Calculated properties

CaIr$_{2}$P$_{2}$ (P3$_{2}$21), P vacancy (V$_{\mathrm{P}}$), in the growth that favours it most
functional: r2SCAN with HSE06 band edges
formation energy in the -3 charge state with the Fermi level at the valence band maximum: 2.88 eV